formula & symmetry & functional & ΔE$_{mix}$ vs. I4/mmm SrCaSb and I4/mmm BaCaSb [meV atom⁻¹] \\
\hline
ordered Ba$_{0.5}$Sr$_{0.5}$CaSb & I4mm & HISS+SOC & 4.686 \\